DFT results

With DFT-r2SCAN, we obtain for SrAuGa₃ [I4mm] a permittivity at 633 nm (ε1) of -13 and a permittivity at 633 nm (ε2) of 15.
Calculations on BaMnSn2Se4 [Cmcm] with r²SCAN+rVV10 shifted to the HSE06 gap yield a calculated onset above band gap of 0.24 eV, an onset of direct absorption at 10 per μm of 1.78 eV, a direct absorption at 589 nm of 16 per μm and an efficiency of an ideal solar cell 0.5 μm thick by direct absorption of 24.7 %.
Calculations on CsHg₂UI₆ [R3̄] with r²SCAN+U yield a band centre from the valence band top (filled shells, U 5f) of -1.04 eV, an electrons per atom (filled shells, I 5p) of 5.2 and a band centre from the valence band top (filled shells, I 5p) of -1.33 eV.
Calculations on TiVAs [Pnma] with DFT-r2SCAN yield a states at the Fermi level per eV per atom of its element (Ti 3d) of 0.68, a states at the Fermi level per eV per atom of its element (V 3d) of 0.58, a states at the Fermi level per eV per atom of its element (As 4s) of 0.004 and a states at the Fermi level per eV per atom of its element (As 4p) of 0.052.